r²SCAN predicts that YMn2Si2 in I4/mmm has an elastic shear modulus of 90 GPa and an elastic modulus (E) of 219 GPa.

r2SCAN+rVV10 gives anti-Ruddlesden-Popper Sr4Sb2O in I4/mmm, No. 139 an elastic shear modulus of 32 GPa and an elastic modulus (E) of 78 GPa.

r²SCAN predicts that K2Zn2ThSe3S2 in Cmcm, No. 63 has an elastic shear modulus of 11 GPa and an elastic modulus (E) of 29 GPa.

r²SCAN gives the barium titanium niobium oxide Ba6Ti4Nb4O19 in Fmm2, No. 42 an elastic shear modulus of 79 GPa and an elastic modulus (E) of 198 GPa.

r2SCAN+rVV10 gives La4Os2Si2SbO2Br in P4/nmm an elastic shear modulus of 40 GPa and an elastic modulus (E) of 102 GPa.

r²SCAN predicts that Lu2Ti2O5Se2 in I4/mmm, No. 139 has an elastic shear modulus of 48 GPa and an elastic modulus (E) of 115 GPa.

r2SCAN+D4 predicts that Lu6Y4Te15 in C2/m has an elastic shear modulus of 24 GPa and an elastic modulus (E) of 59 GPa.

r²SCAN gives Y3SiTe2 in C2/m, No. 12 an elastic shear modulus of 41 GPa and an elastic modulus (E) of 101 GPa.

r²SCAN gives KZr5Se6 in P-6m2 an elastic shear modulus of 56 GPa and an elastic modulus (E) of 140 GPa.

r²SCAN gives RbBe2(BO3)F2 (RBBF) in R32, No. 155 an elastic shear modulus of 39 GPa and an elastic modulus (E) of 96 GPa.

r²SCAN gives Co3Ir in C2/m an elastic shear modulus of 69 GPa and an elastic modulus (E) of 186 GPa.

r²SCAN gives Co3Ni intermetallic in P6_3/mmc, No. 194 an elastic shear modulus of 114 GPa and an elastic modulus (E) of 293 GPa.